[hybrid DFT (HSE06)] MgTiN₂ (R3̄m): computed bandgap = 1.31 eV
[HSEsol] Ba₂ZnTeO₆ (Fm3̄m): magnetization M = 0.00 Bohr magnetons per atom
[DFT (r2SCAN)] FeIn₃ (P4₂/mnm): theoretical density = 7.62 g cm⁻³, energy of cohesion = 2.91 eV per atom, DOS at the Fermi level = 0.24 per eV per atom
[r2SCAN+rVV10] Sb3Se4 (C2/m): K0 = 31 GPa